crystal, symmetry, case, method, remark, result
LiYGa4, P-6m2, "(11-20) surface, 6.5 Å film", SevenNet-0 (machine-learned potential), -, specific surface energy 0.80 J/m2
Si2CGe, "R3m, No. 160", "(11-20) face, film 5.1 angstroms in thickness", PBE, -, "near-Fermi-level density of states (DOS, window half-width ≈ 0.2 eV) 0.332 states/eV per atom"
caesium lead bromide, "I4/mcm, No. 140", "(100) face, film 8.1 angstroms in thickness", PBE+D3, doubtful: it includes the strain energy of another functional's geometry, specific surface energy 0.23 J/m2
InGaAl2N4, "I-4, No. 82", "(100) face, film 11.3 angstroms in thickness", PBE0@PBE, -, computed E_gap 2.09 eV
Na2Li2InVO6, "Cm, No. 8", -, PET-OMAD-S+D3(BJ) (machine-learned potential), -, mean atomic volume 13.8 Å3/atom
Si7C6Ge, "Imm2, No. 44", -, PBE, -, a-axis length 3.100 Å; unit-cell edge length b 23.10 Å; lattice constant c 4.526 Å
cubic caesium iodide, -, "neutral iodine vacancy, in the cesium-rich limit, using a cell of 32 atoms", PBE, -, energy of formation 0.34 eV
Mg2ZnO3, Immm, "(001) surface, 4.5 Å film", PBE, -, ionization potential (IP) 3.93 eV